Calculated properties

r2SCAN meta-GGA predicts that PdAu$_4$Zn in #12 has an avg. Im ε$_{inter}$ for λ from 800 to 2500 nm of 16.
r2SCAN meta-GGA gives Sc$_4$GeSe$_2$S in #10 an avg. Im ε$_{inter}$ for λ from 800 to 2500 nm of 8.7.
r2SCAN meta-GGA gives GdZrAu$_2$Ga$_2$ in #187 an avg. Im ε$_{inter}$ for λ from 800 to 2500 nm of 17.
r2SCAN meta-GGA gives Sc6FeBi2 in P-62m an avg. Im ε$_{inter}$ for λ from 800 to 2500 nm of 28.